Computed values

tetragonal VFe5Al4 [P4/mmm] / PBEsol+DMFT / largest lasting moment of a d shell in the paramagnet 0.585 μB / largest instantaneous moment of a d shell 1.790 μB / mass enhancement of the quasiparticles 1.661
tetragonal ZrVCu2Ga4 [P4mm] / PBEsol+DMFT / largest lasting moment of a d shell in the paramagnet 0.641 μB / largest instantaneous moment of a d shell 2.066 μB / mass enhancement of the quasiparticles 1.296
tetragonal NiAgGa4 [P4/mmm] / PBEsol+DMFT / largest lasting moment of a d shell in the paramagnet 0.045 μB / largest instantaneous moment of a d shell 0.971 μB / mass enhancement of the quasiparticles 1.049
monoclinic TaWCr2C4 [C2/m] / PBEsol+DMFT / largest lasting moment of a d shell in the paramagnet 0.962 μB / largest instantaneous moment of a d shell 2.090 μB / mass enhancement of the quasiparticles 1.975
tetragonal Ni3Sn2Sb [P4/mmm] / PBEsol+DMFT / largest lasting moment of a d shell in the paramagnet 0.033 μB / largest instantaneous moment of a d shell 0.937 μB / mass enhancement of the quasiparticles 1.201
cubic TiRhPdGa [F-43m], at the lattice parameters of MnRhPdGa / PBEsol+DMFT / largest lasting moment of a d shell in the paramagnet 0.141 μB / largest instantaneous moment of a d shell 1.544 μB / mass enhancement of the quasiparticles 1.137
tetragonal CaIrFeP2 [I-4m2] / PBEsol+DMFT / largest lasting moment of a d shell in the paramagnet 0.245 μB / largest instantaneous moment of a d shell 1.673 μB / mass enhancement of the quasiparticles 1.206
tetragonal Ti4ZrFe5 [P4/mmm], at 6 gigapascals / PBEsol+DMFT / largest lasting moment of a d shell in the paramagnet 0.183 μB / largest instantaneous moment of a d shell 1.662 μB / mass enhancement of the quasiparticles 1.303
Ca2NiAu3Ga4 [P-4m2], +1.2% biaxial strain in the (100) plane / PBEsol+DMFT / largest lasting moment of a d shell in the paramagnet 0.099 μB / largest instantaneous moment of a d shell 0.970 μB / mass enhancement of the quasiparticles 1.099
tetragonal NbCo4Ti5 [P4/mmm] / PBEsol+DMFT / largest lasting moment of a d shell in the paramagnet 0.455 μB / largest instantaneous moment of a d shell 1.754 μB / mass enhancement of the quasiparticles 1.514
Heusler MnCo2Si, (001) biaxial strain, ε∥ = +2.4%, ε⊥ = 0 / PBEsol+DMFT / largest lasting moment of a d shell in the paramagnet 3.356 μB / largest instantaneous moment of a d shell 3.547 μB
Nb2N [I41/amd] / PBEsol+DMFT / largest lasting moment of a d shell in the paramagnet 0.078 μB / largest instantaneous moment of a d shell 1.667 μB / mass enhancement of the quasiparticles 1.105
orthorhombic WMo3O8 [Immm] / PBEsol+DMFT / largest lasting moment of a d shell in the paramagnet 0.249 μB / largest instantaneous moment of a d shell 1.649 μB / mass enhancement of the quasiparticles 1.200
Zr4CoPdP2 [Pm] / PBEsol+DMFT / largest lasting moment of a d shell in the paramagnet 0.125 μB / largest instantaneous moment of a d shell 1.446 μB / mass enhancement of the quasiparticles 1.063
orthorhombic Nb2CoNi3 [Cmmm] / PBEsol+DMFT / largest lasting moment of a d shell in the paramagnet 0.163 μB / largest instantaneous moment of a d shell 1.751 μB / mass enhancement of the quasiparticles 1.311
trigonal Cs2NaMnH6 [P-3m1], under biaxial strain of +3% in the (0001) plane / PBEsol+DMFT / largest lasting moment of a d shell in the paramagnet 2.249 μB / largest instantaneous moment of a d shell 2.527 μB
rhombohedral Ru2Co3Ni2 [R3m] / PBEsol+DMFT (remark: not the ground state) / largest lasting moment of a d shell in the paramagnet 0.750 μB / largest instantaneous moment of a d shell 1.647 μB / mass enhancement of the quasiparticles 1.995
tetragonal FeCo4Ga5 [P4/mmm] / PBEsol+DMFT / largest lasting moment of a d shell in the paramagnet 1.522 μB / largest instantaneous moment of a d shell 2.156 μB / mass enhancement of the quasiparticles 2.604
rhombohedral GaCoF6 [R-3], +1.5% axial strain in the [0001] direction / PBEsol+DMFT / largest lasting moment of a d shell in the paramagnet 3.820 μB / largest instantaneous moment of a d shell 3.842 μB
hexagonal Ti2PSb [P6_3/mmc] / PBEsol+DMFT / largest lasting moment of a d shell in the paramagnet 0.094 μB / largest instantaneous moment of a d shell 1.629 μB / mass enhancement of the quasiparticles 1.170
cubic NiSe2 [Pa-3] / PBEsol+DMFT / largest lasting moment of a d shell in the paramagnet 0.185 μB / largest instantaneous moment of a d shell 1.074 μB / mass enhancement of the quasiparticles 1.318
tetragonal MnNi6In [P4/mmm] / PBEsol+DMFT / largest lasting moment of a d shell in the paramagnet 3.269 μB / largest instantaneous moment of a d shell 3.498 μB
trigonal NbPtSSe3 [P3m1] / PBEsol+DMFT / largest lasting moment of a d shell in the paramagnet 0.249 μB / largest instantaneous moment of a d shell 1.703 μB / mass enhancement of the quasiparticles 1.170
cubic MnRu [Pm-3m], at the lattice parameters of MnFe / PBEsol+DMFT / largest lasting moment of a d shell in the paramagnet 2.052 μB / largest instantaneous moment of a d shell 2.671 μB